First-principles data

P diffusion along a Σ9 symmetric tilt grain boundary in bcc Mo with (114) boundary plane and [11̄0] tilt axis; RPBE (remark: the same calculation in r2SCAN missed its lab check); segregation energy from its most stable site in bulk Mo (negative if bound) -1.92 eV